Simulation summary

CCSD(T)//ωB97X-D3(BJ) predicts that the gas-phase dissociative ionization e⁻ + EtC≡CEt → CH3CHCCCH2CH3 + H⁺ + 2 e⁻ (parent molecule: 3-hexyne) has a thermochemical threshold E_th(0 K) of 17.35 eV.
ωB97M-V//ωB97X-D3(BJ) gives the gas-phase dissociative electron attachment e⁻ + TeO2Br → TeOBr + O⁻ (remark: not checked against measurements) a thermochemical threshold E_th(0 K) of 0.81 eV.